First-principles data

[r²SCAN] Mg2MnSc2S6 (C2/m, monoclinic): energy separation to the next valence band of the same spin = 0.49 eV
[r²SCAN+rVV10] CuC10N4H4S4Cl2 (P-1): energy separation to the next valence band of the same spin = 0.09 eV
[r²SCAN] Ag3Cd2RuO6 (C2/m, monoclinic): energy separation to the next valence band of the same spin = 0.00 eV
[r²SCAN+U] NiP2TeO8 (P-1, triclinic): energy separation to the next valence band of the same spin = 0.06 eV
[r²SCAN+rVV10] Cs2TlTcCl6 (Fm-3m, cubic): energy separation to the next valence band of the same spin = 0.72 eV
[r²SCAN+rVV10] Ag2CuHgCl6 (P1): energy separation to the next valence band of the same spin = 0.02 eV
[r²SCAN] Li7NpSe6 (R3, rhombohedral): energy separation to the next valence band of the same spin = 0.01 eV
[r²SCAN] Tl2AmP4O12 (I-4, tetragonal): energy separation to the next valence band of the same spin = 0.05 eV
[r²SCAN+U+rVV10] NpVI6 (P-31m, trigonal): energy separation to the next valence band of the same spin = 0.00 eV
[r²SCAN+rVV10] K2Zn2MnTe4 (C2/m, monoclinic): energy separation to the next valence band of the same spin = 0.65 eV
[r²SCAN] Cs2AgSrF6 (I4/mmm, tetragonal): energy separation to the next valence band of the same spin = 0.37 eV
[r²SCAN+rVV10] Cs2NaNbI6 (Fm-3m, cubic): energy separation to the next valence band of the same spin = 0.02 eV
[r²SCAN] Sr2Fe3O3Se2 (Pbam, orthorhombic): energy separation to the next valence band of the same spin = 0.01 eV
[r²SCAN+rVV10] Tl2BaPuBr8 (P2/m, monoclinic): energy separation to the next valence band of the same spin = 0.00 eV
[r²SCAN+U+rVV10] K3Tl3NiBr8 (R-3m, rhombohedral): energy separation to the next valence band of the same spin = 0.09 eV
[r²SCAN+rVV10] Ag2OsCl6 (R-3, rhombohedral): energy separation to the next valence band of the same spin = 0.32 eV
[r²SCAN+U] Ba3Ti20O40 (C2/m): energy separation to the next valence band of the same spin = 0.01 eV, depth of the opposite-spin valence-band top below the VBM = 0.07 eV
[r²SCAN] Na4LiNp3N8 (R-3m, rhombohedral): energy separation to the next valence band of the same spin = 0.04 eV
[r²SCAN+U] TlTiF4 (C2/c, monoclinic): energy separation to the next valence band of the same spin = 2.61 eV
[r²SCAN+rVV10] Tl2ReI2Cl4 (C2/m, monoclinic): energy separation to the next valence band of the same spin = 0.00 eV
[r²SCAN] Li2SrRu2O7 (I4/mmm, tetragonal): energy separation to the next valence band of the same spin = 0.00 eV
[r²SCAN+U] SnNbMoO6 (P42nm, tetragonal): energy separation to the next valence band of the same spin = 0.18 eV
[r²SCAN] RaGd2PdO5 (P4/mbm, tetragonal): energy separation to the next valence band of the same spin = 0.00 eV
[r²SCAN+rVV10] RbAgYBr6 (C2, monoclinic): energy separation to the next valence band of the same spin = 0.23 eV